Computed values

formula	space group	case	theory	remark	¹⁷⁷Hf isotropic hyperfine parameter a_iso [MHz]	dipolar ¹⁷⁷Hf hyperfine coupling constant T (A∥ = a_iso + 2T) [MHz]
zircon-type hafnium silicate	-	Co-for-Hf substitution, charge +1, spin 3, about C1 symmetry, nucleus: Hf with 8 O at 2.07 to 2.28 Å, 3.87 Å from the atom with the most spin	r2SCAN on HSE06 geometries	hardly checked against measurements for such a metal; a lower, rearranged state exists; the ground state is unsure; the isotropic part lacks core polarization	-3.00	-0.10
ordered Hf0.5Zr0.5O2	Pc	W-for-Hf substitution, polar orthorhombic phase, Hf and Zr in alternate (001) planes, charge 0, spin 1, about C1 symmetry, nucleus: Hf with 7 O at 2.03 to 2.26 Å, 3.5 Å from the atom with the most spin	PBEsol on HSE06 geometries	hardly checked against measurements for such a metal; the isotropic part lacks core polarization	8.02	0.35
ferroelectric orthorhombic hafnium oxide	-	W-for-Hf substitution, charge -3, spin 1/2, about C1 symmetry, nucleus: Hf with 7 O at 2.06 to 2.20 Å, 3.48 Å from the atom with the most spin	r2SCAN on HSE06 geometries	hardly checked against measurements for such a metal; the electron may be partly the host's own; the isotropic part lacks core polarization	12.4	0.36
β-silicon nitride	P63/m	Hf-for-Si substitution neighboring a C-for-Si substitution, charge -1, spin 1/2, about Cs symmetry, nucleus: Hf with 5 N at 2.01 to 2.30 Å, part of the defect, 2.97 Å from the atom with the most spin	HSE06	the isotropic part lacks core polarization	52.0	-0.82
α-quartz silica	-	Hf-for-Si substitution neighboring an As-for-Si substitution, charge 0, spin 1/2, about C1 symmetry, nucleus: Hf with 5 O at 1.91 to 2.84 Å, part of the defect, 3.24 Å from the atom with the most spin	HSE06	this charge is never the stable one; the isotropic part lacks core polarization	1.00	0.20